{"formula": "TiIrCoGe", "sg": "I-4m2", "xc": "r2SCAN+rVV10", "formation energy [eV per atom]": -0.56}
{"formula": "MgAuBiTe3", "sg": "P21/m", "case": "(100)-oriented surface, thickness t = 8.4 Å", "xc": "HSE12s", "remark": "doubtful: the smearing may have much effect on the result", "work function [eV]": 3.98}